SiMe3(OMe) adsorbed on bare Ru(0001), intact molecule, surface coverage 0.99 nm^-2 by r2SCAN+rVV10 => shortest bond from adsorbate O to surface Ru 2.33 Å, largest change in Si-O bond length on adsorption 0.045 Å, largest change in C-H bond length on adsorption 0.027 Å, largest change in C-O bond length on adsorption 0.022 Å
CO on (110)-oriented tetragonal MoSi2 with a mixed Mo/Si terminating layer by optB88-vdW//rev-vdW-DF2 (remark: the same calculation in rev-vdW-DF2 missed its lab check on binding energies) => harmonic free energy of adsorption at 10 Pa (200 °C) -0.85 eV, harmonic free energy of adsorption at 10 Pa (300 °C) -0.62 eV, harmonic free energy of adsorption at 10 Pa (400 °C) -0.40 eV
wurtzite-structure AlN with 33.3% of its cation sites occupied by Sc, (0001) film, in-plane biaxial strain -3%, a single quasi-random Al32Sc16N48 configuration by r2SCAN+rVV10 => mean Bader charge of Al 2.50 e, mean Bader charge of Sc 1.86 e, mean Bader charge of N -2.29 e
otherwise clean Si(001)-2×1, reaction BH2* → BH* + H* (decomposition of an adsorbed fragment; the group's H moves to a surface Si atom that is three or more bonds from its site, and its B atom bonds to a surface Si atom that is two bonds from its site) at neighbouring atoms of two dimers in one row (Si-BH2 and Si-H), 2.36 nm² cell by transition-state theory on rev-vdW-DF2//r2SCAN+rVV10 (remark: r2SCAN+rVV10 missed its lab check on barriers; a state with two lone dangling bonds may have a lower, spin-polarized form; the reference surface isn't in its lowest form; the surface rearranged as it relaxed) => log10 of the rate constant of crossing the barrier in s⁻¹ (400 °C) 3.5, log10 of the rate constant of crossing the barrier in s⁻¹ (600 °C) 5.7, log10 of the rate constant of crossing the barrier in s⁻¹ (800 °C) 7.1, log10 of the rate constant of crossing the barrier in s⁻¹ (1000 °C) 8.1
a-TiO2 (4.1 OH/nm²), reaction O-H* + MoCl5 → O-MoCl4* + HCl, at a gas pressure of 10 Pa, in a 1.46 nm² simulation cell by transition-state theory on optB88-vdW//r2SCAN+rVV10 (remark: r2SCAN+rVV10 missed its lab check on sticking probabilities; includes a surface proton's move; one patch of a glass that a learned potential made; with estimated vibrations) => log10 of the net rate per site in s⁻¹, ignoring competing reactions (150 °C) 4.2, log10 of the net rate per site in s⁻¹, ignoring competing reactions (250 °C) 4.1, log10 of the net rate per site in s⁻¹, ignoring competing reactions (350 °C) 4.0, log10 of the net rate per site in s⁻¹, ignoring competing reactions (450 °C) 3.7
In2O3 in the amorphous phase, In atom (bonded to 5 O at 2.05 to 2.40 Å), quenched sample no. 2, free of defects by r2SCAN (remark: such values missed their lab check, which had only other elements; a learned potential made the glass; the sign means little, as η is near 1) => quadrupole coupling C_Q of ¹¹⁵In -220 MHz, field-gradient asymmetry η 0.91
gaseous CrCl2⁺, quartet, cation of: chromium dichloride by ωB97X-D3(BJ) => Hirshfeld charge on the Cr atom 0.93 e, Hirshfeld charge on each Cl atom 0.04 e, Hirshfeld spin population on the Cr atom 3.13, Hirshfeld spin population on each Cl atom -0.07
hydroxylated (-111) face of monoclinic-phase HfO2 with singly coordinated OH at 2.3 nm⁻² and bridging OH at 2.3 nm⁻², band of the skeletal bend at W bonded to five F and two O (mixed with the Hf-F stretch of F bonded to Hf and W; the highest in wavenumber of 3 such; one mode per cell) at the reacting site after the step O-H* + WF6 → O-WF5* + HF, supercell cross-section 1.3 nm² by r2SCAN+rVV10 (remark: not checked against measurements; the product may have lower forms) => infrared intensity (per cell, field normal to the surface) 33 km/mol
the reaction AlCl2F* → AlClF* + Cl* on Al-terminated Al3Ta(110) by rev-vdW-DF2 (remark: this method missed its lab check) => activation barrier from the adsorbed reactant 0.64 eV, energy of the transition state relative to the gas-phase reactant -1.75 eV
C2/m β-Ga2O3 with 8.33% Ta-for-Ga substitution (3.2×10²¹ dopants per cm³), periodic array of neutral dopants, site beside 6 O, at the undoped r2SCAN lattice by r2SCAN (remark: not checked against measurements) => mean linear lattice strain if the cell were freed 1.243 %, lattice strain along a if the cell were freed 0.957 %, lattice strain along b if the cell were freed 1.813 %, lattice strain normal to a and b if the cell were freed 0.961 %, linear lattice strain per dopant density 3.92 Å³, computed change in the band gap from the dopants' lattice strain alone -0.293 eV
C40 NbSi2 (P6222) by PBEsol (remark: not checked against measurements) => Fermi surface area summed over both spins 15.7 Å⁻², mean Fermi velocity 4.50 ×10⁵ m/s, density of states at the Fermi level 0.375 states/(eV atom)
cubic aluminium (Al) (Fm-3m, cubic), W_Al-O_i pair, 108-atom host supercell, defects separated by 5.23 Å, no host atom adjacent to both, 4 aluminum atoms next to the oxygen by RPBE on rescaled r2SCAN geometries (remark: not checked against measurements; takes r2SCAN's k-mesh correction, which is too large for this functional; may not be converged with the k-mesh) => binding energy (positive if they attract) 0.071 eV
the gas-phase reaction Mo(cyclo[CH2CHCHCHCHCHCH])(CO)2 + SiF(OH)(OSiH3)2 → MoH(cyclo[CH2CHCHCHCHCHCH])(OSiF(OSiH3)2)(CO)2, second reactant: a molecular model of a silanol beside a fluoride; surface modeled: silica by ωB97M-V//ωB97X-D3(BJ) => Eckart tunneling factor at the highest transition state (100 °C) 1, Eckart tunneling factor at the highest transition state (200 °C) 1, Eckart tunneling factor at the highest transition state (300 °C) 1, Eckart tunneling factor at the highest transition state (400 °C) 1
substrate-free Hf0.5Zr0.5O2 film 6 cation layers thick, cut parallel to the (110) plane of the tetragonal P42/nmc crystal, indexed on a 3.6 × 3.6 × 5.2 Å cell, Hf and Zr in alternate planes, 2×1 cell, bare, held to its symmetry by r2SCAN+rVV10 (remark: not checked against measurements; keeps its phase only while its symmetry is held) => mean cation Bader charge in cation layer 1 (counted from the surface, mean of both faces) 2.60 e, mean cation Bader charge in cation layer 2 (counted from the surface, mean of both faces) 2.67 e, mean cation Bader charge in cation layer 3 (counted from the surface, mean of both faces) 2.67 e
loss of CO from Mo(C4H6)(CO) to give Mo(C4H6) in the gas phase, ligand: butadiene by CCSD(T)//ωB97X-D3(BJ) (remark: not checked against measurements; some of this molecule's thresholds have a large triples correction; a ground state's spin is unsure) => bond dissociation energy at 0 K 2.18 eV
C2/m β-Ga2O3 with 2.5% Ge substitution on the Ga sublattice (9.5×10²⁰ dopants/cm³), uncharged dopants in a regular array, each next to 4 oxygen atoms, r2SCAN lattice as before doping, mirror-only site symmetry, SOC ignored by HSE06 on r2SCAN geometries (remark: this method missed its lab check; another form is close in energy, and other methods may prefer it) => rise of the absorption edge (undoped host with as many electrons in rigid bands) 1.058 eV, optical effective mass (undoped host with as many electrons in rigid bands) 0.413 m_e, unscreened plasma energy (undoped host with as many electrons in rigid bands) 1.78 eV
isolated neutral Cl–Rh diatomic system, energetically most favorable electronic state identified by scalar-relativistic r2SCAN => highest occupied orbital energy (0.25 Å apart) -6.10 eV, highest occupied orbital energy (0.3 Å apart) -5.11 eV, highest occupied orbital energy (0.35 Å apart) -5.77 eV, highest occupied orbital energy (0.4 Å apart) -6.59 eV, highest occupied orbital energy (0.45 Å apart) -6.80 eV, highest occupied orbital energy (0.5 Å apart) -6.19 eV
beta-carborundum by r2SCAN => lattice constant a 4.354 Å [measured: a = 4.35 Å (fcc)]
titanium substituting for tungsten at the (211) twin boundary in C11b WSi2, 0.85 nm² per solute atom by RPBE (remark: not checked against measurements) => Rice-Wang change in the work of separation per solute atom (negative if embrittling) (solute at its most stable site on either fracture surface) -0.15 eV
the gas-phase dissociative ionization e⁻ + SiMe2(OSiH3) → SiMe(OSiH3) + CH3⁺ + 2 e⁻ by ωB97M-V//ωB97X-D3(BJ) (remark: not checked against measurements) => thermochemical threshold energy at 0 K 11.92 eV
electron-induced loss of a singly charged chlorine cation from gas-phase AlCl3(AsH3) leaving neutral AlCl2(AsH3) and 2 free electrons by CCSD(T)//ωB97X-D3(BJ) (remark: not checked against measurements) => thermochemical threshold energy at 0 K 18.09 eV
amorphous oxide of In and Ga in the atomic ratio 1:1, Ga atom (bonded to 4 O; 3.45 Å from the defect) at interstitial H (charge +1; as a hydroxyl; nearest metals In at 2.6 Å, In at 2.7 Å, Ga at 2.8 Å, In at 2.8 Å and Ga at 2.9 Å) by LAK on r2SCAN geometries (remark: such values missed their lab check; a learned potential made the glass) => quadrupole coupling C_Q of ⁷¹Ga -6.8 MHz
acid-hydrolytic rupture of the Si–N linkage of Si(NH2)(OH)2-NHSiH3 (a molecular model of silicon nitride) by H3O⁺ in aqueous media, 3 additional explicit water molecules, 1 M etchant, associative mechanism by DLPNO-CCSD(T)/CBS//B3LYP-D4 plus ωB97M-V/SMD solvation (remark: this method missed its lab check; the change with temperature is unreliable; ωB97M-V's Si-N barriers are far below those from measured etch rates) => log10 of the Eyring rate per bond in s⁻¹ (80 °C, 1 mol/L of etchant) 9.0, log10 of the Eyring rate per bond in s⁻¹ (160 °C, 1 mol/L of etchant) 7.7
wurtzite aluminium nitride (P63mc, hexagonal), H_i-V_N associate, in the q = 0 charge state by r2SCAN => Bader charge of Al (mean over 2 atoms 1.6 Å from the defect's centre) 2.31 e, Bader charge of Al (one atom 2.5 Å from the defect's centre, the lower in value of 2 sorts there) 1.65 e, Bader charge of Al (one atom 2.5 Å from the defect's centre, the higher in value of 2 sorts there) 1.81 e, Bader charge of N (mean over 4 atoms 2.6 Å from the defect's centre) -2.38 e, Bader charge of Al (one atom 2.7 Å from the defect's centre) 2.40 e, Bader charge of Al (one atom 2.8 Å from the defect's centre) 2.41 e
gas-phase reaction HfF3Cl → HfF3 + Cl by a collision-limit estimate on PBE0-D3(BJ) (remark: not checked against measurements) => log10 of an upper bound on the high-pressure rate constant in s⁻¹ (200 °C) -38.9, log10 of an upper bound on the high-pressure rate constant in s⁻¹ (300 °C) -29.2, log10 of an upper bound on the high-pressure rate constant in s⁻¹ (400 °C) -22.4
B-Ta2O5 (C2/c), interstitial Mo by DD-RSH-CAM (remark: a lower state may be missing; a further charge may be stable; this method missed its lab check) => highest stable charge 6 e, lowest stable charge 0.00 e
zinc-blende gallium monoarsenide, B_Ga center, charge 0, atom: Ga with 4 As at 2.45 to 2.49 Å, 3.9 Å from the defect by r2SCAN => Bader charge of Ga (ground state) 0.66 e, change in the Bader charge of Ga (from the perfect crystal) -0.01 e
In-Ga-Zn oxide (amorphous, 2:1:2 metal atomic ratio), Zn atom (bonded to 4 O at 1.85 to 2.05 Å), quenched sample no. 2, free of defects by r2SCAN with semicore states (remark: such values missed their lab check; a learned potential made the glass) => quadrupole coupling C_Q of ⁶⁷Zn -24.9 MHz
monoclinic indium gallium zinc oxide (InGaZnO4) (P2/m, monoclinic), Rh_Ga center, no cation disorder, net spin moment per supercell 0 μB in charge state +2 and 1 μB in charge state +1 by HSE06 (remark: such values missed their lab check) => relaxation energy (charge +2, from the geometry of charge +1) 1.01 eV, Huang Rhys factor (charge +2, from the geometry of charge +1) 27, effective phonon energy (charge +2, along the +2/+1 configuration coordinate) 32 meV, relaxation energy (charge +1, from the geometry of charge +2) 1.20 eV, Huang Rhys factor (charge +1, from the geometry of charge +2) 31, effective phonon energy (charge +1, along the +2/+1 configuration coordinate) 35 meV
wurtzite-type CoO(0001) surface with a bridging OH coverage of 5.7 nm⁻² (model of the native oxide of Co), tetrakis(dimethylamido)hafnium adsorbed on a full inhibitor layer of acetic acid (bound by AcOH + OH* → C2H3O2* + H2O; 5.7 per nm²), at a gas pressure of 10 Pa, in a 1.40 nm² simulation cell by transition-state theory on r2SCAN+rVV10 (remark: not checked against measurements; with estimated vibrations) => log10 of the equilibrium fractional coverage by the intact molecule, ignoring reactions (250 °C) -10.5
the reaction Cu(dmap)2* → Cu(CH3N(CH3)CH2C(CH3)O)(dmap)* + H* on Al-terminated θ-CuAl2(001) precovered with 5.5 CH3 per nm², 1.83 nm² cell, dmap: 1-dimethylamino-2-propoxide by harmonic transition-state theory on r2SCAN+rVV10//rev-vdW-DF2 (remark: the same calculation in rev-vdW-DF2 missed its lab check on clean surfaces' barriers; the surface itself rearranges; the layer rearranges into a higher form than its reference, and a lower one may exist; may be too fast, as any rise to the separated fragments isn't counted) => log10 of the forward rate constant in s⁻¹ (200 °C) -4.7, log10 of the forward rate constant in s⁻¹ (300 °C) -1.6, log10 of the forward rate constant in s⁻¹ (400 °C) 0.7, log10 of the reaction probability per collision from the gas (300 °C, if the layer doesn't block it) 0.0
aqueous cleavage of the Si-O bond of Si(OH)-O at a bridgehead of the cage Si(OSiH2O)3SiH (a cluster model of SiO2) by H3PO4, 3 additional explicit water molecules, 1 M etchant, associative mechanism by r2SCAN-D4/SMD//B3LYP-D4 (remark: this method missed its lab check; the change with temperature is unreliable) => log10 of the Eyring rate per bond in s⁻¹ (80 °C, 1 mol/L of etchant) 1.2, log10 of the Eyring rate per bond in s⁻¹ (160 °C, 1 mol/L of etchant) 1.1